Relaxed structures from a DFT study of Al on Ge's site next to As on Ge's site in Ge (Fd-3m); at the measured lattice

They can include metastable forms, forms that only their symmetry keeps from distorting, and reference structures, such as a clean host or a free molecule. Many lattices were held, and may come from another functional. Learned potentials proposed many of the starting structures, and made any amorphous part.

A supercell with the defect (1 Al, 1 As and 62 Ge atoms), relaxed in r2SCAN:
64
Lattice="-11.3141 0.0001 0 -0.0001 11.3155 0 0 0 -11.3156" pbc="T T T"
Ge -10.623 0.71 -10.609
Ge -4.952 0.676 -10.595
Ge -7.773 3.542 -10.61
Ge -2.097 3.536 -10.604
Ge -10.605 6.374 -10.606
Ge -4.955 6.36 -10.608
Ge -7.793 9.189 -10.604
Ge -2.12 9.208 -10.624
Ge -6.362 2.126 -9.195
Ge -0.682 2.127 -9.186
Ge -3.535 4.948 -9.197
Ge -9.191 4.953 -9.196
Ge -6.366 7.78 -9.194
Ge -0.721 7.79 -9.204
Ge -9.198 10.626 -9.199
Ge -3.531 10.58 -9.186
Ge -7.777 0.699 -7.774
Ge -2.122 0.708 -7.792
Ge -10.606 3.543 -7.771
Ge -4.949 3.536 -7.779
Ge -7.78 6.365 -7.78
Ge -2.117 6.369 -7.784
Ge -10.605 9.191 -7.789
Ge -4.955 9.193 -7.775
Ge -9.194 2.123 -6.36
Ge -3.531 2.119 -6.373
Ge -6.365 4.952 -6.366
Ge -0.702 4.958 -6.372
Ge -9.191 7.781 -6.368
Ge -3.536 7.783 -6.363
Ge -6.362 10.601 -6.365
Ge -0.705 10.611 -6.379
Ge -4.962 0.721 -4.96
Ge -2.132 3.55 -4.966
Ge -10.606 6.357 -4.957
Ge -4.949 6.364 -4.951
Ge -7.773 9.195 -4.956
Ge -2.097 9.189 -4.951
Ge -10.6 0.679 -4.945
Ge -7.779 3.533 -4.948
Ge -0.695 2.151 -3.566
Ge -3.569 10.591 -3.561
Ge -6.377 2.115 -3.53
Ge -9.194 4.946 -3.537
Ge -3.531 4.958 -3.534
Ge -6.361 7.781 -3.54
Ge -0.682 7.771 -3.541
Ge -9.188 10.576 -3.53
Ge -7.795 0.701 -2.115
As -2.146 0.728 -2.143
Ge -10.601 3.53 -2.094
Ge -4.963 3.545 -2.135
Ge -7.777 6.359 -2.114
Ge -2.122 6.377 -2.123
Ge -10.624 9.194 -2.125
Ge -4.953 9.18 -2.091
Ge -9.187 2.116 -0.675
Ge -3.569 2.147 -0.689
Ge -6.362 4.951 -0.7
Ge -0.706 4.965 -0.71
Ge -9.198 7.785 -0.725
Ge -3.531 7.771 -0.679
Ge -6.378 10.605 -0.703
Al -0.702 10.617 -0.716

A supercell with the defect (1 Al, 1 As and 62 Ge atoms), relaxed in HSE06:
64
Lattice="-11.3141 0.0001 0 -0.0001 11.3155 0 0 0 -11.3156" pbc="T T T"
Ge -10.622 0.712 -10.608
Ge -4.952 0.676 -10.596
Ge -7.773 3.542 -10.609
Ge -2.098 3.534 -10.605
Ge -10.606 6.374 -10.606
Ge -4.955 6.359 -10.608
Ge -7.794 9.189 -10.603
Ge -2.123 9.206 -10.622
Ge -6.361 2.126 -9.196
Ge -0.683 2.127 -9.186
Ge -3.535 4.948 -9.198
Ge -9.191 4.954 -9.196
Ge -6.366 7.781 -9.195
Ge -0.72 7.79 -9.204
Ge -9.198 10.627 -9.199
Ge -3.531 10.581 -9.186
Ge -7.777 0.699 -7.774
Ge -2.122 0.707 -7.791
Ge -10.606 3.543 -7.771
Ge -4.95 3.536 -7.779
Ge -7.78 6.365 -7.78
Ge -2.117 6.368 -7.783
Ge -10.606 9.191 -7.789
Ge -4.955 9.193 -7.774
Ge -9.194 2.124 -6.361
Ge -3.531 2.12 -6.374
Ge -6.364 4.952 -6.366
Ge -0.702 4.957 -6.371
Ge -9.191 7.782 -6.368
Ge -3.535 7.783 -6.363
Ge -6.361 10.602 -6.365
Ge -0.705 10.611 -6.379
Ge -4.962 0.721 -4.959
Ge -2.133 3.549 -4.964
Ge -10.606 6.356 -4.957
Ge -4.949 6.364 -4.95
Ge -7.773 9.195 -4.956
Ge -10.601 0.679 -4.944
Ge -7.78 3.533 -4.948
Ge -2.098 9.19 -4.949
Ge -0.697 2.149 -3.564
Ge -3.566 10.594 -3.559
Ge -6.377 2.116 -3.53
Ge -9.194 4.946 -3.538
Ge -3.531 4.959 -3.534
Ge -6.361 7.782 -3.54
Ge -0.683 7.771 -3.542
Ge -9.186 10.578 -3.531
Ge -7.795 0.701 -2.115
As -2.146 0.728 -2.143
Ge -10.602 3.529 -2.094
Ge -4.962 3.544 -2.136
Ge -7.777 6.359 -2.114
Ge -2.122 6.376 -2.122
Ge -10.623 9.194 -2.127
Ge -4.952 9.181 -2.091
Ge -9.186 2.118 -0.677
Ge -3.566 2.144 -0.693
Ge -6.361 4.951 -0.701
Ge -0.705 4.964 -0.71
Ge -9.198 7.785 -0.725
Ge -3.532 7.771 -0.681
Ge -6.378 10.605 -0.704
Al -0.702 10.617 -0.716

A supercell with the defect (1 Al, 1 As and 62 Ge atoms), relaxed in PBEsol:
64
Lattice="-11.3141 0.0001 0 -0.0001 11.3155 0 0 0 -11.3156" pbc="T T T"
Ge -10.623 0.711 -10.607
Ge -4.953 0.675 -10.593
Ge -7.772 3.542 -10.61
Ge -2.097 3.536 -10.605
Ge -10.605 6.373 -10.606
Ge -4.955 6.359 -10.607
Ge -7.794 9.188 -10.603
Ge -2.12 9.207 -10.623
Ge -6.361 2.126 -9.195
Ge -0.681 2.129 -9.186
Ge -3.535 4.948 -9.198
Ge -9.191 4.953 -9.196
Ge -6.365 7.78 -9.195
Ge -0.72 7.79 -9.205
Ge -9.198 10.626 -9.199
Ge -3.53 10.58 -9.186
Ge -7.777 0.698 -7.773
Ge -2.123 0.709 -7.793
Ge -10.606 3.543 -7.77
Ge -4.949 3.536 -7.778
Ge -7.781 6.365 -7.78
Ge -2.117 6.37 -7.784
Ge -10.605 9.191 -7.789
Ge -4.955 9.193 -7.774
Ge -9.194 2.123 -6.36
Ge -3.53 2.12 -6.373
Ge -6.365 4.952 -6.366
Ge -0.702 4.959 -6.373
Ge -9.191 7.782 -6.367
Ge -3.535 7.783 -6.362
Ge -6.361 10.601 -6.365
Ge -0.705 10.612 -6.381
Ge -4.963 0.721 -4.96
Ge -2.131 3.551 -4.966
Ge -10.606 6.355 -4.957
Ge -4.949 6.363 -4.951
Ge -7.773 9.195 -4.957
Ge -2.097 9.19 -4.951
Ge -10.601 0.677 -4.944
Ge -7.779 3.533 -4.948
Ge -0.695 2.152 -3.567
Ge -3.57 10.589 -3.562
Ge -6.377 2.115 -3.529
Ge -9.194 4.945 -3.537
Ge -3.53 4.958 -3.534
Ge -6.361 7.781 -3.54
Ge -0.682 7.771 -3.543
Ge -9.187 10.576 -3.53
Ge -7.797 0.7 -2.115
As -2.148 0.729 -2.144
Ge -10.601 3.528 -2.092
Ge -4.963 3.545 -2.135
Ge -7.777 6.358 -2.113
Ge -2.123 6.378 -2.124
Ge -10.624 9.192 -2.125
Ge -4.953 9.179 -2.089
Ge -9.187 2.116 -0.674
Ge -3.57 2.147 -0.688
Ge -6.361 4.951 -0.7
Ge -0.706 4.966 -0.711
Ge -9.198 7.785 -0.725
Ge -3.531 7.771 -0.679
Ge -6.378 10.605 -0.703
Al -0.701 10.619 -0.717

A supercell with the defect (1 Al, 1 As and 62 Ge atoms), relaxed in RPBE:
64
Lattice="-11.3141 0.0001 0 -0.0001 11.3155 0 0 0 -11.3156" pbc="T T T"
Ge -10.63 0.705 -10.613
Ge -4.952 0.673 -10.593
Ge -7.772 3.541 -10.61
Ge -2.096 3.535 -10.605
Ge -10.605 6.373 -10.606
Ge -4.954 6.36 -10.607
Ge -7.795 9.188 -10.603
Ge -2.114 9.215 -10.63
Ge -6.36 2.125 -9.195
Ge -0.681 2.127 -9.186
Ge -3.535 4.947 -9.198
Ge -9.191 4.953 -9.196
Ge -6.366 7.78 -9.195
Ge -0.72 7.793 -9.208
Ge -9.2 10.627 -9.201
Ge -3.528 10.578 -9.187
Ge -7.778 0.7 -7.775
Ge -2.123 0.709 -7.794
Ge -10.605 3.542 -7.771
Ge -4.949 3.536 -7.778
Ge -7.78 6.365 -7.78
Ge -2.118 6.371 -7.786
Ge -10.605 9.191 -7.789
Ge -4.954 9.192 -7.774
Ge -9.195 2.122 -6.359
Ge -3.53 2.119 -6.373
Ge -6.365 4.952 -6.366
Ge -0.702 4.96 -6.374
Ge -9.191 7.782 -6.367
Ge -3.535 7.783 -6.361
Ge -6.361 10.603 -6.365
Ge -0.706 10.612 -6.381
Ge -4.962 0.721 -4.959
Ge -2.131 3.551 -4.966
Ge -10.605 6.356 -4.957
Ge -4.949 6.363 -4.95
Ge -7.772 9.195 -4.956
Ge -2.096 9.19 -4.95
Ge -10.6 0.676 -4.943
Ge -7.778 3.533 -4.948
Ge -0.693 2.151 -3.566
Ge -3.569 10.589 -3.559
Ge -6.378 2.114 -3.529
Ge -9.194 4.944 -3.536
Ge -3.53 4.958 -3.534
Ge -6.36 7.781 -3.539
Ge -0.682 7.772 -3.541
Ge -9.188 10.574 -3.528
Ge -7.797 0.701 -2.115
As -2.145 0.727 -2.142
Ge -10.6 3.528 -2.091
Ge -4.962 3.544 -2.136
Ge -7.778 6.36 -2.114
Ge -2.123 6.378 -2.124
Ge -10.631 9.198 -2.119
Ge -4.952 9.179 -2.088
Ge -9.188 2.114 -0.673
Ge -3.57 2.145 -0.687
Ge -6.361 4.952 -0.701
Ge -0.706 4.966 -0.711
Ge -9.2 7.787 -0.725
Ge -3.529 7.772 -0.678
Ge -6.379 10.605 -0.703
Al -0.705 10.624 -0.722
